DFT results

Si0.5Ge0.5/Ge(001) heterointerface by DFT-HSE06 (remark: the alloy is an ordered stand-in) => valence band offset (Si0.5Ge0.5 less Ge) -0.11 eV, conduction band offset (Si0.5Ge0.5 less Ge) -0.22 eV
the interface of In0.25Ga0.75N on GaN(0001) by DFT-r2SCAN => valence band offset (In0.25Ga0.75N less GaN) 0.21 eV, conduction band offset (In0.25Ga0.75N less GaN) -0.57 eV